First-principles data

tetragonal La₂Pd₃AgGe₄ (space group P4̄m2, #115)
functional: r2SCAN
bare Drude plasma energy: 4.80 eV
lowest principal unscreened plasma frequency: 3.79 eV
lowest plasmon energy ħω_pl: 12.75 eV
localised surface plasmon Q factor (−ε_1/ε_2) for 633 nm light: 0.18
α_s (opaque sample): 42 %
luminous transmittance T_lum for a 10 nm thin film: 34 %

orthorhombic ScCuB₄ (space group Pbam, #55)
functional: r2SCAN
bare Drude plasma energy: 3.88 eV
lowest principal unscreened plasma frequency: 2.51 eV
lowest plasmon energy ħω_pl: 20.81 eV
α_s (opaque sample): 50 %
luminous transmittance T_lum for a 10 nm thin film: 37 %
width of the hyperbolic frequency range: 0.00 eV

rhombohedral SrNiPd₂Ga₄ (space group R3̄m, #166)
functional: r2SCAN
bare Drude plasma energy: 5.35 eV
lowest principal unscreened plasma frequency: 2.73 eV
lowest plasmon energy ħω_pl: 13.23 eV
localised surface plasmon Q factor (−ε_1/ε_2) for 633 nm light: 0.13
α_s (opaque sample): 39 %
luminous transmittance T_lum for a 10 nm thin film: 34 %

monoclinic Pt₄CuGa (space group C2/m, #12)
functional: r2SCAN
bare Drude plasma energy: 6.58 eV
lowest principal unscreened plasma frequency: 5.87 eV
lowest plasmon energy ħω_pl: 23.02 eV
localised surface plasmon Q factor (−ε_1/ε_2) for 633 nm light: 0.54
α_s (opaque sample): 32 %
luminous transmittance T_lum for a 10 nm thin film: 25 %

hexagonal Hf₃Al (space group P6₃/mmc, #194)
functional: r2SCAN
bare Drude plasma energy: 2.34 eV
lowest principal unscreened plasma frequency: 1.89 eV
lowest plasmon energy ħω_pl: 17.17 eV
α_s (opaque sample): 42 %
luminous transmittance T_lum for a 10 nm thin film: 24 %
width of the hyperbolic frequency range: 0.00 eV

orthorhombic La₃Ag₂Au (space group Cmmm, #65)
functional: r2SCAN
bare Drude plasma energy: 4.58 eV
lowest principal unscreened plasma frequency: 4.29 eV
lowest plasmon energy ħω_pl: 11.20 eV
localised surface plasmon Q factor (−ε_1/ε_2) for 633 nm light: 0.22
α_s (opaque sample): 40 %
luminous transmittance T_lum for a 10 nm thin film: 33 %

orthorhombic Zr₂Be₂Zn (space group Cmmm, #65)
functional: r2SCAN
bare Drude plasma energy: 3.84 eV
lowest principal unscreened plasma frequency: 3.72 eV
lowest plasmon energy ħω_pl: 16.36 eV
localised surface plasmon Q factor (−ε_1/ε_2) for 633 nm light: 0.13
α_s (opaque sample): 45 %
luminous transmittance T_lum for a 10 nm thin film: 26 %

orthorhombic Y₆Rh₅Zn (space group Immm, #71)
functional: r2SCAN
bare Drude plasma energy: 4.41 eV
lowest principal unscreened plasma frequency: 4.32 eV
lowest plasmon energy ħω_pl: 11.37 eV
localised surface plasmon Q factor (−ε_1/ε_2) for 633 nm light: 0.60
α_s (opaque sample): 39 %
luminous transmittance T_lum for a 10 nm thin film: 46 %

orthorhombic BaCa₂Ag₄ (space group Immm, #71)
functional: r2SCAN
bare Drude plasma energy: 3.85 eV
lowest principal unscreened plasma frequency: 3.52 eV
lowest plasmon energy ħω_pl: 8.02 eV
localised surface plasmon Q factor (−ε_1/ε_2) for 633 nm light: 1.1
α_s (opaque sample): 32 %
luminous transmittance T_lum for a 10 nm thin film: 43 %

Cu3Au4Ga2 (space group C2/m)
functional: r2SCAN
bare Drude plasma energy: 7.74 eV
lowest principal unscreened plasma frequency: 7.03 eV
localised surface plasmon Q factor (−ε_1/ε_2) for 633 nm light: 1.3
α_s (opaque sample): 23 %
luminous transmittance T_lum for a 10 nm thin film: 37 %
width of the hyperbolic frequency range: 0.00 eV

orthorhombic Sr₂NiPdIn₄ (space group Amm2, #38)
functional: r2SCAN
bare Drude plasma energy: 3.94 eV
lowest principal unscreened plasma frequency: 3.46 eV
lowest plasmon energy ħω_pl: 11.16 eV
localised surface plasmon Q factor (−ε_1/ε_2) for 633 nm light: 0.07
α_s (opaque sample): 41 %
luminous transmittance T_lum for a 10 nm thin film: 29 %

orthorhombic Nb₁₂Rh₃Ir (space group Pmmm, #47)
functional: r2SCAN
bare Drude plasma energy: 3.82 eV
lowest plasmon energy ħω_pl: 10.69 eV
localised surface plasmon Q factor (−ε_1/ε_2) for 633 nm light: 0.15
α_s (opaque sample): 33 %
luminous transmittance T_lum for a 10 nm thin film: 11 %
width of the hyperbolic frequency range: 0.00 eV

tetragonal SrRh₂GaSi (space group P4/nmm, #129)
functional: r2SCAN
bare Drude plasma energy: 4.23 eV
lowest principal unscreened plasma frequency: 3.76 eV
lowest plasmon energy ħω_pl: 14.02 eV
localised surface plasmon Q factor (−ε_1/ε_2) for 633 nm light: 0.45
α_s (opaque sample): 39 %
luminous transmittance T_lum for a 10 nm thin film: 31 %

hexagonal Zr₃PdPt₂In₃ (space group P6̄2m, #189)
functional: r2SCAN
bare Drude plasma energy: 2.74 eV
lowest principal unscreened plasma frequency: 0.88 eV
lowest plasmon energy ħω_pl: 13.18 eV
α_s (opaque sample): 46 %
luminous transmittance T_lum for a 10 nm thin film: 16 %
width of the hyperbolic frequency range: 0.33 eV

tetragonal Sr₂Rh₄ZnSn₃ (space group P4̄m2, #115)
functional: r2SCAN
bare Drude plasma energy: 3.75 eV
lowest principal unscreened plasma frequency: 3.06 eV
lowest plasmon energy ħω_pl: 12.39 eV
localised surface plasmon Q factor (−ε_1/ε_2) for 633 nm light: 0.36
α_s (opaque sample): 39 %
luminous transmittance T_lum for a 10 nm thin film: 31 %

orthorhombic NbW₃Mo₈ (space group Cmmm, #65)
functional: r2SCAN
bare Drude plasma energy: 7.50 eV
lowest principal unscreened plasma frequency: 7.27 eV
lowest plasmon energy ħω_pl: 10.98 eV
localised surface plasmon Q factor (−ε_1/ε_2) for 633 nm light: 0.01
α_s (opaque sample): 35 %
luminous transmittance T_lum for a 10 nm thin film: 15 %

orthorhombic Sc₃Au₄Ge₂Si₂ (space group Immm, #71)
functional: r2SCAN
bare Drude plasma energy: 2.79 eV
lowest principal unscreened plasma frequency: 1.98 eV
lowest plasmon energy ħω_pl: 15.64 eV
α_s (opaque sample): 48 %
luminous transmittance T_lum for a 10 nm thin film: 19 %
width of the hyperbolic frequency range: 0.00 eV

rhombohedral BaPtSn₂ (space group R3̄m, #166)
functional: r2SCAN
bare Drude plasma energy: 4.20 eV
lowest principal unscreened plasma frequency: 2.93 eV
lowest plasmon energy ħω_pl: 11.41 eV
α_s (opaque sample): 53 %
luminous transmittance T_lum for a 10 nm thin film: 45 %
width of the hyperbolic frequency range: 0.00 eV

tetragonal SrIrCuGe₂ (space group I4̄m2, #119)
functional: r2SCAN
bare Drude plasma energy: 4.95 eV
lowest principal unscreened plasma frequency: 4.79 eV
lowest plasmon energy ħω_pl: 14.84 eV
localised surface plasmon Q factor (−ε_1/ε_2) for 633 nm light: 0.34
α_s (opaque sample): 44 %
luminous transmittance T_lum for a 10 nm thin film: 50 %

Nb4InB2As (space group P-6m2)
functional: r2SCAN
bare Drude plasma energy: 2.10 eV
lowest plasmon energy ħω_pl: 19.49 eV
α_s (opaque sample): 48 %
luminous transmittance T_lum for a 10 nm thin film: 23 %
width of the hyperbolic frequency range: 0.00 eV
average interband ε₂ between 800 and 2500 nm: 35

Hf6BP2 (space group P-62m)
functional: r2SCAN
bare Drude plasma energy: 2.70 eV
lowest principal unscreened plasma frequency: 1.54 eV
lowest plasmon energy ħω_pl: 19.49 eV
α_s (opaque sample): 45 %
luminous transmittance T_lum for a 10 nm thin film: 17 %
width of the hyperbolic frequency range: 0.16 eV

rhombohedral Ca₂Ni₂Zn₁₅ (space group R3̄m, #166)
functional: r2SCAN
bare Drude plasma energy: 4.09 eV
lowest principal unscreened plasma frequency: 3.78 eV
lowest plasmon energy ħω_pl: 11.97 eV
localised surface plasmon Q factor (−ε_1/ε_2) for 633 nm light: 0.57
α_s (opaque sample): 28 %
luminous transmittance T_lum for a 10 nm thin film: 21 %

CaIrGa3Al (space group Pmma)
functional: r2SCAN
bare Drude plasma energy: 3.86 eV
lowest principal unscreened plasma frequency: 3.36 eV
lowest plasmon energy ħω_pl: 14.70 eV
α_s (opaque sample): 47 %
luminous transmittance T_lum for a 10 nm thin film: 14 %
width of the hyperbolic frequency range: 0.00 eV

orthorhombic MgRh₆In₅ (space group Cmmm, #65)
functional: r2SCAN
bare Drude plasma energy: 4.51 eV
lowest principal unscreened plasma frequency: 4.41 eV
lowest plasmon energy ħω_pl: 12.50 eV
α_s (opaque sample): 46 %
luminous transmittance T_lum for a 10 nm thin film: 27 %
width of the hyperbolic frequency range: 0.00 eV